amorphous SiO2 film surface with an areal OH density of 4.1/nm², Mo(CO)6 adsorbed on a full inhibitor layer of 1,2,4-triazole (bound by triazole + OH* → C2H2N3* + H2O; 3.4 per nm²), less one molecule per cell,, 1.45 nm² cell by rev-vdW-DF2//r²SCAN+rVV10 (remark: not checked against measurements; one patch of a glass that a learned potential made; the slab has a lower form) -> non-dissociative adsorption energy (negative if bound) -0.56 eV
TiN (100), bare, bis(ethylbenzene)molybdenum adsorbed on a full inhibitor layer of trimethoxy(propyl)silane (bound by Si(nPr)(OMe)3 → SiC5H13O2* + CH3O*; 1.7 per nm²), less one molecule per cell,, 1.78 nm² cell by optB88-vdW//r²SCAN+rVV10 (remark: not checked against measurements; its electronic state is in doubt) -> non-dissociative adsorption energy (negative if bound) -1.17 eV
amorphous Al2O3 with 7.2 OH per nm², bis(ethylbenzene)molybdenum adsorbed on a full inhibitor layer of butylphosphonic acid (bound by BuPO3H2 + OH* → PC4H10O3* + H2O; 5.4 per nm²), less one molecule per cell,, 1.11 nm² cell by HSE06-D3(BJ)//r²SCAN+rVV10 (remark: not checked against measurements; crowded by its periodic images; one patch of a glass that a learned potential made; the reference layer relaxed to a lower form; the slab has a lower form) -> non-dissociative adsorption energy (negative if bound) -0.93 eV
(110)-oriented Mo with a (2×1) superstructure of O in threefold hollows (one O per two surface Mo atoms), butanethiol adsorbed, 1.12 nm² cell by rev-vdW-DF2//r²SCAN+rVV10 (remark: not checked against measurements) -> non-dissociative adsorption energy (negative if bound) -1.29 eV
chlorinated monoclinic HfO2(-111), with 2.3 terminal Cl and 6.9 bridging Cl per nm², MoCl5 adsorbed, 1.31 nm² cell by optB88-vdW//r²SCAN+rVV10 (remark: not checked against measurements; includes the strain of a crowded layer) -> non-dissociative adsorption energy (negative if bound) -0.67 eV
amorphous Si3N4 with 4.3 NH2 and 4.3 NH per nm², carrying the product of Mo(CO)6 → Mo(CO)5* + CO, H2 adsorbed, 1.16 nm² cell by ωB97M-V//r²SCAN+rVV10 (remark: not checked against measurements; one patch of a glass that a learned potential made; the slab has a lower form) -> non-dissociative adsorption energy (negative if bound) -0.12 eV
clean Ru(0001), MoO2Cl2 adsorbed on a full inhibitor layer of bis(dimethylamino)dimethylsilane (bound by SiMe2(NMe2)2 → SiC6H17N2* + ½ H2; 1.9 per nm²), less one molecule per cell,, 1.57 nm² cell by rev-vdW-DF2//r²SCAN+rVV10 (remark: not checked against measurements) -> non-dissociative adsorption energy (negative if bound) -3.08 eV
clean W(110), tetrakis(dimethylamido)hafnium adsorbed on a full inhibitor layer of 2,2,6,6-tetramethyl-3,5-heptanedione (enol) (bound by Hthd → C11H19O2* + ½ H2; 1.3 per nm²), 1.48 nm² cell by r²SCAN+rVV10 (remark: not checked against measurements) -> non-dissociative adsorption energy (negative if bound) -0.93 eV
bare Cu(111), acetic acid adsorbed, 0.88 nm² cell by optB88-vdW//r²SCAN+rVV10 (remark: not checked against measurements) -> non-dissociative adsorption energy (negative if bound) -0.53 eV
amorphous Ta2O5 film surface with an areal OH density of 4.7/nm², tetrakis(dimethylamido)hafnium adsorbed on a full inhibitor layer of acetylacetone (enol) (bound by Hacac + OH* → C5H7O2* + H2O; 3.1 per nm²), less one molecule per cell,, 1.27 nm² cell by r²SCAN+rVV10 (remark: not checked against measurements; one patch of a glass that a learned potential made; the slab has a lower form) -> non-dissociative adsorption energy (negative if bound) -0.81 eV
clean Pt(111), tricarbonyl(trimethylenemethane)ruthenium adsorbed on a full inhibitor layer of trimethoxy(propyl)silane (bound by Si(nPr)(OMe)3 → SiC6H15O3* + ½ H2; 1.8 per nm²), less one molecule per cell,, 1.67 nm² cell by rev-vdW-DF2//r²SCAN+rVV10 (remark: not checked against measurements) -> non-dissociative adsorption energy (negative if bound) -3.14 eV
hydrogen-terminated silicon (110) surface with one H atom on each topmost Si, SiCl4 adsorbed, 1.25 nm² cell by HSE06-D3(BJ)//r²SCAN+rVV10 (remark: not checked against measurements) -> non-dissociative adsorption energy (negative if bound) -0.42 eV
bare Co(0001), tricarbonyl(trimethylenemethane)ruthenium adsorbed on a full inhibitor layer of butanethiol (bound by BuSH → C4H9S* + ½ H2; 6.1 per nm²), 1.47 nm² cell by optB88-vdW//r²SCAN+rVV10 (remark: not checked against measurements) -> non-dissociative adsorption energy (negative if bound) -0.38 eV
Cu native-oxide surrogate, Cu2O(100) with 5.6 bridging OH per square nanometer, dichlorobis(cyclopentadienyl)hafnium adsorbed, 1.43 nm² cell by rev-vdW-DF2//r²SCAN+rVV10 (remark: not checked against measurements) -> non-dissociative adsorption energy (negative if bound) -0.94 eV
amorphous MoO3 with 4.1 OH/nm² (model of the native oxide on Mo), bis(acetylacetonato)dicarbonylruthenium adsorbed, 1.46 nm² cell by HSE06-D3(BJ)//r²SCAN+rVV10 (remark: not checked against measurements; one patch of a glass that a learned potential made) -> non-dissociative adsorption energy (negative if bound) -1.26 eV
a-WO3 with 4.1 OH/nm² (W native oxide model), aniline adsorbed, 1.46 nm² cell by optB88-vdW//r²SCAN+rVV10 (remark: not checked against measurements; one patch of a glass that a learned potential made) -> non-dissociative adsorption energy (negative if bound) -1.18 eV
bare C54-phase TiSi2(001), HfCl4 adsorbed on a full inhibitor layer of butanethiol (bound by BuSH → C4H9S* + H*; 5.1 per nm²), less one molecule per cell,, 1.57 nm² cell by optB88-vdW//r²SCAN+rVV10 (remark: not checked against measurements; includes a rearrangement of the surface; it binds more strongly between the inhibitors; the slab has a lower form) -> non-dissociative adsorption energy (negative if bound) -0.50 eV
a-Si2N2O (NH2: 1.7 nm⁻², OH: 3.4 nm⁻², NH: 3.4 nm⁻²), (cyclopentadienyl)tris(dimethylamido)hafnium adsorbed, 1.18 nm² cell by optB88-vdW//r²SCAN+rVV10 (remark: not checked against measurements; one patch of a glass that a learned potential made; the slab has a lower form) -> non-dissociative adsorption energy (negative if bound) -1.14 eV
Si0.5Ge0.5(100)-p(2×2) (bare surface, buckled dimers), Si2H6 adsorbed, 1.22 nm² cell by optB88-vdW//r²SCAN+rVV10 (remark: not checked against measurements; one random arrangement of the alloy) -> non-dissociative adsorption energy (negative if bound) -0.61 eV
hydroxylated monoclinic ZrO2(-111), with 4.5 bridging OH per nm², tricarbonyl(trimethylenemethane)ruthenium adsorbed on a full inhibitor layer of bis(dimethylamino)dimethylsilane (bound by SiMe2(NMe2)2 + H* → SiC4H12N* + C2H7N; 2.3 per nm²), less one molecule per cell,, 1.33 nm² cell by r²SCAN+rVV10 (remark: not checked against measurements) -> non-dissociative adsorption energy (negative if bound) -1.01 eV
TiC (100), bare, butanethiol adsorbed, 1.21 nm² cell by rev-vdW-DF2//r²SCAN+rVV10 (remark: not checked against measurements) -> non-dissociative adsorption energy (negative if bound) -0.95 eV
amorphous TiO2 film surface with an areal OH density of 4.1/nm², MoCl5 adsorbed on a full inhibitor layer of acetic acid (bound by AcOH + OH* → C2H3O2* + H2O; 4.1 per nm²), less one molecule per cell,, 1.46 nm² cell by optB88-vdW//r²SCAN+rVV10 (remark: not checked against measurements; one patch of a glass that a learned potential made) -> non-dissociative adsorption energy (negative if bound) -1.25 eV